Computed values

Task: estimate the ωB97X-D3(BJ) result for the gas-phase ligand exchange Al(CH3)2Cl + SiH2I2 → Al(CH3)2I + SiH2ClI.
Answer: length of the newly formed Al–I bond in the first product 2.47 Å, Mayer bond order of the first product's new aluminum–iodine bond 1.13, Hirshfeld charge q(Al) in the first product 0.53 e, interatomic distance R(Si-Cl) of the newly created bond in the second product 2.04 Å, MBO(Si–Cl) for the new bond in the second product 1.18 and Hirshfeld charge at the Si center of the second product 0.30 e

Task: estimate the ωB97X-D3(BJ) result for the transition state of the gas-phase ligand exchange SiH3I + AlH3 → SiH4 + AlH2I (singlet path).
Answer: interatomic distance R(Al-I) of the incipient bond 2.60 Å and Mayer bond index for the forming Al-I bond 0.67

Task: estimate the ωB97X-D3(BJ) result for the product complex for the gas-phase ligand-exchange reaction Ti(CH3)3I + Al(CH3)3 → Ti(CH3)4 + Al(CH3)2I (2S+1 = 1).
Answer: r(Al–I) for the bond made in the reaction 2.63 Å and Mayer bond order for the aluminum–iodine bond established in the course of the reaction 0.58

Task: estimate the ωB97X-D3(BJ) result for the reactant complex of the gas-phase ligand exchange MoO2I2 + Al(N(CH3)2)3 → MoO2(N(CH3)2)I + Al(N(CH3)2)2I (singlet).
Answer: r(Al–I) for the bond made in the reaction 4.90 Å and Mayer bond order for the aluminum–iodine bond established in the course of the reaction 0.00